Relaxed structures from a DFT study of As on Se's site at the Se core of the 30° Shockley partial in ZnSe (F-43m)

They can include metastable forms and reference structures, such as a clean host or a free molecule. Learned potentials proposed many of the starting structures, and made any amorphous part.

Carriers that the clean core traps (288 Se and 288 Zn atoms, charge +1, net moment 1 μB), relaxed in r2SCAN:
576
Lattice="21.4935 -19.6491 0.9503 20.2659 19.6491 -1.1305 0 0 16.0278" pbc="T T T"
Se 11.009 9.382 -0.539
Zn 27.237 10.252 -0.521
Se 27.236 12.683 -0.481
Se 15.691 6.117 -0.381
Zn 24.954 6.972 -0.411
Se 17.989 9.387 -0.378
Se 24.936 9.411 -0.428
Zn 13.333 10.184 -0.439
Zn 20.303 10.21 -0.375
Se 13.358 12.659 -0.435
Se 20.316 12.664 -0.351
Zn 15.688 13.462 -0.362
Zn 22.631 13.497 -0.383
Zn 22.72 3.685 -0.269
Se 22.662 6.13 -0.35
Zn 18.004 6.93 -0.346
Se 22.672 15.948 -0.31
Zn 18.078 16.759 -0.265
Se 25.243 -0.425 -0.072
Zn 13.711 0.407 -0.066
Zn 20.601 0.407 -0.091
Zn 27.488 0.463 -0.095
Se 16.157 -3.692 0.138
Zn 18.447 -2.866 0.077
Zn 25.425 -2.883 0.119
Se 27.865 -6.949 0.247
Se 30.204 -3.628 0.23
Se 13.917 -6.968 0.33
Zn 30.187 -6.132 0.323
Zn 11.548 -2.881 0.282
Zn 9.291 -6.17 0.533
Se 9.278 -3.748 0.598
Zn 32.556 -2.917 0.574
Se 37.235 -3.721 0.663
Zn 4.726 -2.857 0.757
Se 39.697 -0.428 0.813
Se 4.845 -0.403 0.9
Se 32.771 -0.42 0.858
Zn 37.417 0.414 0.86
Zn 9.409 0.334 0.98
Zn 2.562 0.429 0.973
Se 37.585 2.862 1.06
Zn 5.123 3.681 1.2
Zn 33.083 3.792 1.203
Se 33.067 6.207 1.271
Zn 30.742 0.667 1.401
Se 9.816 2.779 1.36
Zn 7.518 6.904 1.4
Se 30.754 3.031 1.452
Se 12.165 6.053 1.531
Zn 28.41 7.026 1.459
Se 28.407 9.45 1.47
Zn 26.083 13.497 1.537
Zn 12.177 3.555 1.575
Se 26.13 6.157 1.588
Zn 14.483 6.89 1.609
Se 14.494 9.364 1.572
Se 21.465 9.394 1.627
Zn 16.814 10.184 1.623
Zn 23.772 10.225 1.582
Se 16.84 12.649 1.641
Se 23.773 12.668 1.611
Se 16.95 2.85 1.72
Se 23.895 2.855 1.743
Zn 19.25 3.67 1.743
Zn 26.158 3.722 1.661
Se 19.184 6.122 1.663
Zn 21.488 6.945 1.652
Zn 19.163 13.475 1.657
Se 19.214 15.933 1.729
Zn 21.539 16.775 1.707
Se 14.865 -0.429 1.95
Se 21.778 -0.421 1.928
Se 28.707 -0.41 1.933
Zn 17.142 0.403 1.908
Zn 24.059 0.412 1.913
Se 24.26 -16.767 2.112
Zn 19.643 -15.945 2.136
Se 19.625 -3.683 2.089
Se 26.638 -3.676 2.144
Zn 14.974 -2.875 2.132
Zn 21.926 -2.872 2.079
Se 19.703 -13.495 2.209
Se 26.663 -13.504 2.229
Zn 22.026 -12.672 2.191
Se 22.042 -10.215 2.21
Zn 17.415 -9.392 2.247
Zn 24.364 -9.409 2.226
Se 17.383 -6.948 2.224
Se 24.355 -6.945 2.189
Zn 26.675 -6.151 2.234
Zn 19.689 -6.134 2.175
Zn 28.961 -2.897 2.19
Zn 15.124 -12.644 2.293
Se 29.02 -10.259 2.316
Se 15.104 -10.212 2.328
Se 31.354 -6.953 2.347
Zn 12.747 -6.144 2.335
Se 12.699 -3.718 2.287
Zn 31.339 -9.441 2.4
Zn 10.459 -9.397 2.479
Se 10.444 -6.972 2.525
Zn 33.69 -6.182 2.513
Se 33.736 -3.7 2.58
Zn 8.141 -2.887 2.614
Se 5.83 -3.716 2.744
Zn 36.09 -2.904 2.67
Se 36.239 -0.437 2.849
Zn 40.864 0.419 2.825
Se 8.251 -0.503 2.876
Zn 6.022 0.395 2.935
Zn 33.994 0.46 2.883
Se 1.39 -0.415 2.958
Zn 36.479 3.715 3.076
Se 6.276 2.846 3.208
Se 34.153 2.886 3.185
Zn 31.91 7.021 3.292
Zn 8.671 3.521 3.387
Se 8.675 6.037 3.407
Se 29.59 6.231 3.449
Zn 29.553 3.824 3.471
Zn 10.991 6.885 3.514
Se 11.005 9.371 3.465
Zn 27.236 10.249 3.487
Se 27.231 12.678 3.527
Se 13.421 2.811 3.623
Se 15.685 6.105 3.623
Zn 24.954 6.971 3.596
Se 17.986 9.381 3.629
Se 24.935 9.409 3.579
Zn 13.329 10.179 3.566
Zn 20.3 10.206 3.632
Se 13.356 12.655 3.571
Zn 15.686 13.46 3.644
Zn 22.629 13.493 3.625
Se 27.333 2.887 3.67
Zn 15.728 3.643 3.697
Zn 22.721 3.684 3.739
Se 22.662 6.13 3.658
Zn 17.998 6.923 3.659
Se 20.314 12.661 3.656
Se 22.668 15.944 3.698
Zn 18.077 16.759 3.741
Se 20.434 2.852 3.76
Se 11.396 -0.524 3.924
Se 18.314 -0.419 3.927
Se 25.243 -0.426 3.934
Zn 13.629 0.355 3.921
Zn 20.6 0.406 3.917
Zn 27.488 0.463 3.911
Se 20.775 -16.777 4.131
Zn 23.108 -15.946 4.116
Se 16.152 -3.688 4.142
Se 23.117 -3.684 4.096
Zn 18.444 -2.868 4.083
Zn 25.426 -2.885 4.126
Se 23.174 -13.49 4.191
Zn 18.566 -12.666 4.221
Zn 25.505 -12.681 4.224
Se 18.568 -10.218 4.246
Se 25.529 -10.216 4.235
Zn 20.883 -9.401 4.214
Se 20.861 -6.948 4.182
Zn 16.213 -6.131 4.229
Zn 23.174 -6.143 4.184
Se 30.205 -3.626 4.237
Se 16.247 -13.493 4.284
Zn 13.942 -9.395 4.339
Zn 27.858 -9.421 4.301
Se 13.913 -6.963 4.332
Se 27.864 -6.941 4.253
Zn 30.187 -6.13 4.33
Zn 11.547 -2.883 4.325
Se 11.627 -10.205 4.466
Zn 9.279 -6.159 4.548
Se 9.26 -3.741 4.613
Zn 32.557 -2.916 4.581
Se 37.234 -3.722 4.669
Zn 4.721 -2.865 4.771
Se 39.698 -0.428 4.818
Se 4.818 -0.41 4.91
Se 32.771 -0.42 4.865
Zn 37.418 0.414 4.866
Zn 2.543 0.432 4.974
Se 37.586 2.862 5.067
Zn 5.109 3.687 5.197
Zn 33.083 3.793 5.21
Se 33.066 6.208 5.278
Zn 30.741 0.667 5.408
Se 9.902 2.781 5.449
Zn 7.511 6.918 5.374
Se 30.754 3.032 5.459
Se 12.186 6.098 5.539
Zn 28.41 7.024 5.466
Se 28.406 9.448 5.478
Zn 26.088 13.505 5.545
Zn 12.211 3.626 5.588
Se 26.13 6.156 5.595
Zn 14.504 6.91 5.615
Se 14.501 9.378 5.578
Se 21.465 9.394 5.634
Zn 16.821 10.191 5.629
Zn 23.772 10.227 5.59
Se 16.842 12.654 5.648
Se 23.776 12.672 5.619
Se 16.943 2.85 5.723
Zn 19.244 3.668 5.748
Zn 26.158 3.722 5.669
Se 19.181 6.121 5.67
Zn 21.486 6.945 5.659
Zn 19.164 13.477 5.664
Se 19.213 15.935 5.736
Zn 21.537 16.777 5.714
Zn 10.293 0.326 5.843
Se 23.896 2.855 5.75
Se 14.844 -0.429 5.946
Se 21.778 -0.422 5.934
Se 28.706 -0.41 5.94
Zn 17.126 0.402 5.908
Zn 24.059 0.412 5.919
Se 24.251 -16.766 6.117
Zn 19.645 -15.945 6.143
Se 19.624 -3.684 6.094
Zn 14.98 -2.87 6.143
Zn 21.925 -2.873 6.085
Se 19.704 -13.495 6.217
Se 26.659 -13.499 6.228
Zn 22.028 -12.673 6.199
Se 22.043 -10.216 6.218
Zn 24.365 -9.41 6.235
Se 17.382 -6.949 6.229
Se 24.355 -6.946 6.197
Zn 26.675 -6.152 6.244
Zn 19.689 -6.134 6.182
Se 26.638 -3.677 6.152
Zn 28.96 -2.897 6.197
Zn 15.123 -12.643 6.299
Se 29.018 -10.251 6.313
Se 15.102 -10.211 6.333
Zn 17.415 -9.392 6.253
Zn 12.75 -6.161 6.348
Se 12.709 -3.734 6.301
Zn 31.341 -9.444 6.405
Se 31.355 -6.954 6.353
Zn 10.458 -9.402 6.486
Se 10.445 -6.977 6.528
Zn 33.691 -6.183 6.52
Se 33.737 -3.701 6.587
Zn 8.153 -2.869 6.65
Zn 36.091 -2.905 6.676
Se 5.84 -3.705 6.754
Zn 40.862 0.419 6.833
Se 8.206 -0.443 6.872
Se 36.239 -0.437 6.856
Zn 5.973 0.457 6.915
Zn 33.994 0.46 6.89
Se 1.386 -0.413 6.967
Zn 36.479 3.716 7.082
Se 6.277 2.89 7.205
Se 34.153 2.886 7.192
Zn 31.91 7.021 7.3
Zn 8.667 3.646 7.373
Se 8.666 6.115 7.401
Zn 29.554 3.824 7.479
Se 29.59 6.231 7.456
Zn 11.002 6.897 7.529
Se 11.009 9.382 7.475
Zn 27.237 10.252 7.494
Se 27.235 12.682 7.534
Se 13.445 2.838 7.632
Se 15.69 6.116 7.634
Zn 24.954 6.971 7.602
Se 17.988 9.386 7.636
Se 24.936 9.41 7.586
Zn 13.332 10.184 7.575
Zn 20.302 10.209 7.639
Se 13.357 12.659 7.579
Zn 22.629 13.496 7.632
Se 27.333 2.887 7.677
Zn 15.752 3.659 7.712
Zn 22.72 3.684 7.744
Se 22.662 6.13 7.664
Zn 18.003 6.929 7.668
Se 20.314 12.663 7.663
Zn 15.688 13.462 7.652
Se 22.667 15.946 7.704
Zn 18.077 16.759 7.749
Se 20.432 2.853 7.765
Se 18.311 -0.418 7.926
Se 25.243 -0.425 7.941
Zn 20.597 0.406 7.919
Zn 27.488 0.463 7.918
Se 11.46 -0.464 7.977
Zn 13.707 0.407 7.956
Se 20.774 -16.777 8.139
Zn 23.108 -15.946 8.127
Se 16.155 -3.691 8.148
Se 23.116 -3.683 8.103
Zn 18.446 -2.866 8.089
Zn 25.425 -2.884 8.133
Se 23.176 -13.489 8.199
Zn 18.565 -12.665 8.227
Zn 25.511 -12.686 8.234
Se 25.531 -10.22 8.244
Zn 20.882 -9.401 8.22
Se 20.86 -6.947 8.189
Zn 16.214 -6.133 8.234
Zn 23.173 -6.142 8.191
Se 30.205 -3.628 8.244
Se 16.247 -13.492 8.29
Se 18.567 -10.217 8.252
Zn 13.943 -9.4 8.348
Zn 27.863 -9.432 8.312
Se 13.916 -6.968 8.343
Se 27.865 -6.949 8.261
Zn 30.187 -6.132 8.337
Zn 11.542 -2.879 8.302
Se 11.626 -10.204 8.474
Zn 9.288 -6.165 8.551
Se 9.273 -3.744 8.619
Zn 32.557 -2.917 8.588
Se 37.234 -3.721 8.677
Zn 4.721 -2.857 8.774
Se 39.696 -0.428 8.826
Se 4.821 -0.405 8.906
Se 32.772 -0.42 8.872
Zn 37.417 0.414 8.874
Zn 9.39 0.319 9.03
Zn 2.547 0.431 8.983
Se 37.584 2.862 9.074
Zn 5.119 3.682 9.217
Zn 33.083 3.792 9.217
Se 33.067 6.207 9.284
Zn 30.742 0.666 9.415
Se 9.815 2.774 9.378
Zn 7.517 6.904 9.415
Se 30.754 3.031 9.466
Se 12.165 6.05 9.546
Zn 28.41 7.026 9.473
Se 28.407 9.45 9.485
Zn 12.176 3.55 9.596
Se 26.13 6.157 9.602
Zn 14.482 6.889 9.625
Se 14.493 9.363 9.586
Se 21.465 9.394 9.641
Zn 16.814 10.183 9.637
Zn 23.771 10.224 9.596
Se 23.772 12.668 9.625
Zn 26.082 13.5 9.552
Se 16.952 2.851 9.734
Zn 26.158 3.722 9.675
Se 19.185 6.122 9.677
Zn 21.488 6.945 9.666
Se 16.84 12.648 9.655
Zn 19.162 13.475 9.671
Se 19.213 15.933 9.743
Zn 21.538 16.775 9.721
Se 23.895 2.855 9.757
Zn 19.251 3.67 9.758
Se 21.777 -0.421 9.939
Se 28.707 -0.41 9.947
Zn 17.146 0.403 9.92
Zn 24.057 0.412 9.926
Se 14.872 -0.427 9.963
Se 24.256 -16.766 10.126
Zn 19.643 -15.945 10.15
Se 19.624 -3.683 10.101
Zn 14.974 -2.873 10.144
Zn 21.925 -2.872 10.092
Se 19.703 -13.494 10.223
Se 26.662 -13.502 10.243
Zn 22.026 -12.672 10.205
Se 22.042 -10.215 10.224
Zn 24.364 -9.408 10.24
Se 17.382 -6.948 10.237
Se 24.355 -6.945 10.203
Zn 26.674 -6.151 10.248
Zn 19.689 -6.133 10.189
Se 26.638 -3.676 10.157
Zn 28.961 -2.897 10.204
Zn 15.124 -12.644 10.307
Se 29.019 -10.259 10.33
Se 15.104 -10.212 10.341
Zn 17.415 -9.391 10.261
Zn 12.748 -6.144 10.348
Se 12.701 -3.719 10.298
Zn 31.338 -9.441 10.414
Se 31.354 -6.953 10.361
Zn 10.459 -9.396 10.493
Se 10.445 -6.971 10.539
Zn 33.69 -6.182 10.527
Se 33.737 -3.7 10.594
Zn 8.133 -2.862 10.634
Zn 36.091 -2.904 10.684
Se 5.827 -3.716 10.758
Zn 40.861 0.419 10.84
Se 8.23 -0.489 10.931
Se 36.24 -0.436 10.864
Zn 6.012 0.386 10.929
Zn 33.995 0.46 10.898
Se 1.385 -0.414 10.974
Zn 36.479 3.715 11.09
Se 6.269 2.844 11.221
Se 34.153 2.887 11.199
Zn 31.911 7.02 11.305
Zn 8.664 3.518 11.399
Se 8.674 6.037 11.421
Zn 29.553 3.824 11.485
Se 29.59 6.231 11.463
Zn 10.989 6.883 11.528
Se 11.005 9.371 11.479
Zn 27.237 10.252 11.501
Se 27.234 12.681 11.54
Se 13.428 2.807 11.638
Se 15.687 6.106 11.637
Zn 24.955 6.972 11.61
Se 17.987 9.383 11.643
Se 24.936 9.411 11.593
Zn 13.328 10.179 11.579
Zn 20.301 10.207 11.646
Se 13.356 12.655 11.585
Zn 22.629 13.495 11.639
Se 27.333 2.887 11.684
Zn 15.73 3.644 11.711
Se 22.663 6.131 11.672
Zn 17.999 6.924 11.673
Se 20.314 12.661 11.67
Zn 15.686 13.461 11.658
Se 22.667 15.945 11.712
Se 20.436 2.853 11.774
Zn 22.722 3.685 11.752
Zn 18.077 16.759 11.755
Se 11.424 -0.519 11.908
Se 18.319 -0.418 11.939
Se 25.242 -0.426 11.948
Zn 20.603 0.406 11.93
Zn 27.487 0.463 11.925
Zn 13.644 0.344 11.952
Se 20.772 -16.777 12.145
Zn 23.105 -15.946 12.131
Se 23.116 -3.684 12.11
Zn 18.444 -2.866 12.096
Zn 25.425 -2.884 12.14
Se 23.173 -13.489 12.205
Zn 18.567 -12.665 12.235
Zn 25.504 -12.681 12.238
Se 25.529 -10.215 12.25
Zn 20.883 -9.401 12.228
Se 20.861 -6.947 12.196
Zn 16.213 -6.13 12.242
Zn 23.174 -6.143 12.198
Se 16.152 -3.688 12.155
Se 16.247 -13.493 12.298
Se 18.568 -10.217 12.259
Zn 27.858 -9.42 12.315
Se 13.914 -6.964 12.344
Se 27.864 -6.94 12.267
Zn 30.187 -6.129 12.344
Se 30.205 -3.626 12.251
Zn 11.556 -2.866 12.338
Zn 13.943 -9.396 12.353
Se 11.627 -10.205 12.479
Zn 9.282 -6.151 12.562
Se 9.267 -3.735 12.623
Zn 32.557 -2.916 12.595
Se 37.234 -3.722 12.684
Zn 4.721 -2.862 12.783
Se 39.7 -0.428 12.835
Se 4.812 -0.408 12.923
Se 32.771 -0.419 12.879
Zn 37.419 0.414 12.882
Zn 2.541 0.432 12.989
Se 37.586 2.862 13.082
Zn 5.107 3.687 13.207
Zn 33.083 3.793 13.224
Se 33.066 6.208 13.292
Zn 30.741 0.667 13.421
Zn 7.51 6.919 13.387
Se 9.903 2.779 13.457
Se 30.754 3.032 13.473
Zn 28.41 7.025 13.48
Se 28.407 9.448 13.491
Zn 12.211 3.624 13.596
Se 12.186 6.098 13.552
Se 26.13 6.156 13.609
Zn 14.504 6.91 13.628
Se 14.501 9.379 13.592
Se 21.466 9.396 13.647
Zn 16.821 10.191 13.643
Zn 23.773 10.229 13.603
Se 23.778 12.674 13.632
Zn 26.089 13.508 13.557
Se 16.947 2.851 13.736
Zn 26.158 3.722 13.683
Se 19.183 6.123 13.684
Zn 21.487 6.946 13.673
Se 16.843 12.654 13.662
Zn 19.165 13.478 13.678
Zn 21.539 16.777 13.728
Zn 10.298 0.315 13.816
Se 23.896 2.855 13.764
Zn 19.247 3.67 13.762
Se 19.215 15.935 13.751
Se 21.779 -0.421 13.949
Zn 17.141 0.404 13.926
Zn 24.059 0.412 13.934
Se 14.867 -0.43 13.969
Se 28.706 -0.41 13.954
Se 24.249 -16.766 14.131
Se 19.624 -3.683 14.109
Zn 21.925 -2.872 14.099
Zn 19.645 -15.945 14.158
Se 19.704 -13.495 14.231
Se 26.658 -13.498 14.242
Zn 22.028 -12.673 14.214
Se 22.043 -10.216 14.232
Zn 24.365 -9.41 14.25
Se 17.382 -6.948 14.243
Se 24.355 -6.946 14.211
Zn 19.689 -6.133 14.196
Se 26.638 -3.677 14.166
Zn 14.984 -2.871 14.159
Zn 28.96 -2.897 14.211
Zn 15.123 -12.643 14.313
Se 15.102 -10.21 14.347
Se 29.018 -10.25 14.327
Zn 17.414 -9.391 14.267
Zn 26.675 -6.152 14.258
Se 12.715 -3.736 14.313
Zn 31.341 -9.444 14.418
Se 31.355 -6.954 14.367
Zn 12.753 -6.161 14.361
Zn 10.459 -9.403 14.498
Se 10.447 -6.979 14.539
Zn 33.691 -6.182 14.534
Se 33.737 -3.701 14.601
Zn 8.158 -2.869 14.655
Zn 36.091 -2.905 14.691
Se 5.843 -3.703 14.765
Se 8.213 -0.44 14.876
Se 36.239 -0.437 14.87
Zn 40.866 0.419 14.851
Zn 5.977 0.456 14.918
Zn 33.995 0.46 14.904
Se 1.392 -0.413 14.987
Zn 36.479 3.716 15.097
Se 6.278 2.89 15.215
Se 34.153 2.887 15.206
Zn 31.91 7.021 15.313
Zn 8.668 3.647 15.378
Se 8.666 6.116 15.413
Zn 29.554 3.824 15.492
Se 29.59 6.231 15.47
Zn 11.002 6.898 15.54
Se 13.446 2.839 15.642
Se 27.333 2.887 15.691
Zn 15.753 3.659 15.723
Se 20.433 2.853 15.779
Se 18.316 -0.418 15.947
Se 11.467 -0.469 15.972
Zn 23.109 -15.947 16.142
Se 23.116 -3.683 16.117
Se 20.775 -16.777 16.154
Se 23.177 -13.49 16.214
Zn 18.565 -12.665 16.241
Zn 25.511 -12.687 16.248
Zn 20.882 -9.401 16.234
Se 20.86 -6.947 16.203
Zn 16.215 -6.134 16.249
Zn 23.173 -6.142 16.205
Se 16.246 -13.492 16.305
Se 18.567 -10.217 16.266
Se 25.531 -10.22 16.258
Zn 27.863 -9.432 16.326
Zn 13.943 -9.399 16.362
Se 11.626 -10.204 16.488
